DFT results

Within DFT (r2SCAN), RuCo$_{2}$O$_{4}$ [Imm2] is found to have a ρ of 6.68 g/cm^3, an energy relative to competing phases of 74 meV per atom and a cohesive energy per atom of 5.05 eV atom⁻¹.
Within DFT (r2SCAN), Sc6Ge [C2/c] is found to have a ρ of 3.54 g/cm^3, an energy relative to competing phases of 65 meV per atom, a cohesive energy per atom of 4.29 eV atom⁻¹ and an electronic density of states at the Fermi level N(E$_{F}$) of 0.78 per eV per atom.